Calculated properties

## CaO2 (space group Cmcm), -3% biaxial strain in the (001) plane
HSE06+BSE results
E_B of the lowest-lying direct exciton: 2.565 eV
RI at 589 nm (incl. excitons): 1.753
measured: unstrained CaO2 (tetragonal, I4/mmm): refractive index = 1.895 (at 589 nm)

## Y2H2ClI3 (space group P3m1)
rVV10 results
C13: 9.83 GPa
C33: 35.99 GPa
C44: 7.51 GPa
Poisson's ratio (Voigt–Reuss–Hill average): 0.263

## CsMgBeI5 (space group P1)
DFT-PBEsol results
arithmetic mean of the Voigt and Reuss shear moduli: 3.45 GPa
Young's modulus (Voigt–Reuss–Hill average): 8.95 GPa
Poisson's ratio (Voigt–Reuss–Hill average): 0.298
longitudinal wave speed c_L in a polycrystal: 1.709 km/s
polycrystalline transverse sound velocity: 0.916 km/s

## Ba3GeO5 (space group P-43m)
DFT-PBEsol results
remark: doubtful
hole effective mass (harmonic mean over directions): 1.002 mₑ

## In2SSe2 (space group I41md)
SevenNet-l3i5 (machine-learned potential) results
cell volume per atom: 35.4 Å3/atom

## CuAuAgIn (space group I-4m2)
r²SCAN-L results
cell volume per atom: 17.3 Å3/atom

## RhPdZnGa (space group F-43m)
DFT-r2SCAN results
calculated E_g: 0.00 eV

## V3Ir (space group Fm-3m)
M11-L results
electronic density of states near the Fermi level (within about 0.2 eV): 0.527 states/eV per atom
mean magnitude of the group velocity on the Fermi surface: 2.618 10⁵ m/s

## K2NiF4-type Rb2MgF4, +1% uniaxial deformation along [100]
DFT-r2SCAN results
remark: without LO-TO splitting
highest-frequency Γ mode without LO–TO splitting: 433 cm^-1

## K2Na2SiO4 (space group C2/m)
r²SCAN+D3(BJ) results
lowest q = 0 optical phonon frequency ν_opt (minus sign if imaginary): -309.8 cm^-1

## ZnAl2SnAs4 (space group I-42m)
r²SCAN+SOC results
cell volume per atom: 24.0 Å3/atom

## ThTlInF6 (space group P-6), +3% equibiaxial strain in (0001)
DD-PBE0 results
calculated direct band gap: 4.451 eV

## CaInAuAl (space group Cmc2_1)
DFT-r2SCAN results
dimensionless electron–phonon coupling λ_el-ph: 0.311
300 K electron mean free path: 13.79 nm

## B2Al5As4Sb3 (space group R3m)
N12 results
E_f: 0.08 eV/atom

## VWSe3Te (space group P3m1), at the lattice parameters of NbWSe3Te
DFT (LDA) results
net magnetization: 0.12 μB per atom

## AlSiAs (space group Cm)
DFT-r2SCAN results
total (electronic + ionic) dielectric constant: 10.9